DFT results

HSE06 ΔSCF on r²SCAN geometries predicts that a Ga atom (neighbours O at 1.90, 1.91, 1.94, 1.97 and 1.99 Å; nearest metal Ga at 2.81 Å) in a-InGaZnO4 cooled at a rate of 3 × 10¹² K/s (quenched structure 8, no defects) (remark: not checked against measurements; a learned potential made the glass) has a Ga 2p XPS binding energy shift vs. the mean over Ga atoms in the defect-free film of -0.13 eV.